DFT results

Crystal  Symmetry  System  Theory  Remark  Formation energy [eV]
orthorhombic AgAs₂CuS₂  Pmn2₁  neutral Cu antisite on the S site (Cu_S) (next to 3 Ag and 1 As), 24-atom supercell, referenced to the pure elements  PBEsol  doubtful: it includes the strain energy of another functional's geometry  2.62
D03 Fe₃Ni  -  neutral vacant Fe site (Va_Fe) (next to 4 Fe and 4 Ni), 32-atom supercell, Fe-rich conditions  PET-OMat-S (machine-learned potential)  -  1.50
orthorhombic Cu₃Li  Fmmm  neutral vacant Cu site (Va_Cu) (site 1 of 2), 32-atom supercell at -0.5% equibiaxial strain parallel to (110), Cu-rich growth conditions  PBE  -  0.96
rhombohedral Al₂Ga₂InN₅  R3m  neutral vacant N site (Va_N) (site 3 of 5), 30-atom supercell, referenced to the pure elements  MACE-MPA-0 (machine-learned potential)  -  3.51
trigonal Al₂As₃Ga  P3m1  neutral vacant As site (Va_As) (next to 3 Al and 1 Ga), 24-atom supercell, referenced to the pure elements  PBEsol  -  3.59
trigonal AlLiS₂  P3m1  neutral S antisite on the Li site (S_Li), 36-atom supercell, referenced to the pure elements  MACE-MPA-0 (machine-learned potential)  -  4.06
rhombohedral HgK₄P₂  R3̄m  neutral P antisite on the Hg site (P_Hg), 28-atom supercell, referenced to the pure elements  PET-OMat-S (machine-learned potential)  -  0.43
trigonal Ga₄SSe₃  P3m1  neutral vacant S site (Va_S), 32-atom supercell, referenced to the pure elements  PBE+D3(BJ)  doubtful  3.32